trigonal CdCa2O3 (No. 164) / DFT (PBEsol) / Voigt–Reuss–Hill shear modulus: 63.00 GPa / Hill-averaged Young's modulus: 161.7 GPa / elastic stiffness constant C11: 217.7 GPa / elastic stiffness constant C12: 82.04 GPa / elastic stiffness constant C13: 79.34 GPa
cubic SnRhHfLi (No. 216) / DFT (PBEsol) / Voigt–Reuss–Hill shear modulus: 75.17 GPa / Hill-averaged Young's modulus: 191.9 GPa / elastic stiffness constant C11: 208.0 GPa / elastic stiffness constant C12: 110.8 GPa / elastic stiffness constant C44: 100.7 GPa
tetragonal HfY2N3 (No. 139) / MACE-MPA-0 (machine-learned potential) / Voigt–Reuss–Hill shear modulus: 127.1 GPa / Hill-averaged Young's modulus: 308.8 GPa / elastic stiffness constant C11: 347.5 GPa / elastic stiffness constant C12: 96.31 GPa / elastic stiffness constant C13: 97.79 GPa / elastic stiffness constant C33: 346.5 GPa
trigonal Rh9CrTa2 (No. 164) / PET-OMat-S (machine-learned potential) / Voigt–Reuss–Hill shear modulus: 147.6 GPa / Hill-averaged Young's modulus: 367.2 GPa / elastic stiffness constant C11: 460.0 GPa / elastic stiffness constant C12: 140.5 GPa / elastic stiffness constant C13: 116.2 GPa / elastic stiffness constant C33: 481.8 GPa